Within r2SCAN0, Cs2RbIr3S6 [Cm, monoclinic] (remark: doubtful: it includes the strain energy of another functional's geometry) is found to have an energy of mixing from CsIrS2 and RbIrS2 in the R3m structure of 3.686 meV/atom.